With r2SCAN, we obtain for the (112̄0) face of ScAlO₃ (scandium orthoaluminate) (space group R3c) (film thickness 10.1 Å) an ionization potential (IP) of 6.92 eV.
With optB88-vdW, we obtain for a 2D sheet of Ga₂TeSe (space group P6₃mc) (N = 2 layers) (remark: doubtful) an ionization potential (IP) of 5.01 eV.
Calculations on Al₃PAsSb(0 1 0) (space group Cm) (film thickness 4.1 Å) with PBEsol yield an ionization potential (IP) of 5.58 eV.
Calculations on AlBN₂(0 1 0) (space group Cm) (film thickness 4.0 Å) with PBE yield an ionization potential (IP) of 4.74 eV.
With PBE, we obtain for the (100) surface of YSc5N6 (space group C2/m) (9.7 Å film) an ionization potential (IP) of 3.40 eV.
With LDA, we obtain for a sheet of Al8Te4SeS3 (remark: doubtful) an ionization potential (IP) of 5.11 eV.
Calculations on the (001) surface of alpha-Sn (space group Fd-3m) (10.0 Å film, hydrogen-capped) with PBEsol+D3(BJ) yield an ionization potential (IP) of 4.87 eV.
Calculations on the (11-20) surface of In2AsSb (space group P3m1) (8.9 Å film) with PBE+D3(BJ) yield an ionization potential (IP) of 4.87 eV.